{"formula": "C4Sc2Zr3", "sg": "C2/m, No. 12", "case": "Ta_Zr (6-fold site), 1 in 9", "xc": "HSE06 hybrid DFT", "energy of substitution [eV]": -0.2}
{"formula": "HfSi4Ta4V", "sg": "P4/m, No. 83", "xc": "DFT (PBEsol)", "formation energy [eV per atom]": -0.6}
{"formula": "Ag3Co4Ir (11-20) surface", "sg": "P3m1, No. 156", "case": "6.7 Å film", "xc": "BLYP", "magnetic moment per atom [μB per atom]": 0.9}
{"formula": "Ba3C3N3Rh (0001) surface", "sg": "P6_3/m, No. 176", "case": "11.5 Å film", "xc": "vdW-DF-cx", "ionization potential (IP) [eV]": 1.2}
{"formula": "AuCrTe2", "sg": "R-3m, No. 166", "xc": "HSE06 hybrid DFT", "magnetic moment per atom [μB per atom]": 0.8}
{"formula": "AgCl3Co", "sg": "Cmc2_1, No. 36", "case": "free-standing 2D crystal, 1 layer", "xc": "HSE06+D3", "remark": "not the ground state", "highest spin moment of any atom [μB]": 2.661}
{"formula": "Bi2Ni4Sb2Zr3", "sg": "Fmm2, No. 42", "case": "V_Zr (q = 0) (site 1 of 2), 33-atom cell", "xc": "r²SCAN+SOC", "theoretical width of the largest electronic gap close to E_F [eV]": 0.211, "theoretical energy separation between the highest filled and lowest empty states [eV]": 0.000}
{"formula": "BiSbSeTe2", "case": "Se_Te (q = 0) (site 1 of 4) in a sheet, 20-atom cell, from the pure elements", "xc": "r2SCAN meta-GGA", "formation enthalpy [eV]": -0.1}
{"formula": "TaNbMoRh", "sg": "F-43m", "case": "Au substituting for Rh, 1 in 8", "xc": "r²SCAN+D3(BJ)", "DOS near E_F (about ±0.4 eV) [states/eV per atom]": 0.833}
{"formula": "CoGa2Sc4Zn", "sg": "R-3m, No. 166", "case": "Zn_Co (q = 0), 32-atom cell, from the pure elements", "xc": "DFT (PBEsol)", "formation enthalpy [eV]": -0.3}
{"formula": "CoF6In", "sg": "R-3, No. 148", "case": "Pb_In, 1 in 4", "xc": "r2SCAN meta-GGA", "remark": "doubtful: the run may have ended in a false, metastable or unconverged electronic or spin state", "DOS near E_F (about ±0.4 eV) [states/eV per atom]": 0.231, "spin polarization near the Fermi level [%]": -100}
{"formula": "Pd3Pt4Ru", "sg": "I4/mmm, No. 139", "xc": "r²SCAN+SOC", "remark": "doubtful: it includes the strain energy of another functional's geometry", "formation energy [eV per atom]": 0.0}
{"formula": "Pt4Si3Sr2", "sg": "I-4m2, No. 119", "xc": "HSE06 hybrid DFT", "remark": "doubtful: it includes the strain energy of another functional's geometry", "formation energy [eV per atom]": -0.9}
{"formula": "AgPd6Pt", "sg": "Fm-3m, No. 225", "case": "Fe_Pd, 1 in 24", "xc": "DFT (PBEsol)", "energy of substitution [eV]": -0.4}
{"formula": "O6Ra2TaTl (110) surface", "sg": "Fm-3m, No. 225", "case": "6.0 Å film", "xc": "HSE06 hybrid DFT", "ionization potential (IP) [eV]": 6.3}
{"formula": "CoGa2Ti6", "sg": "P-62m, No. 189", "case": "H_i (q = 0), 27-atom cell, from the pure elements", "xc": "r²SCAN+rVV10", "formation enthalpy [eV]": -0.7}